Simulation summary

According to DFT (LDA), ZnPtSb [F-43m] has a mean atomic volume of 19.3 Å³ per atom.
According to MACE-MPA-0+D3(BJ) (machine-learned potential), rhombohedral In3Ga4P6As [#160] (+1.5% biaxial strain parallel to (0001)) has a mean atomic volume of 23.5 Å³ per atom.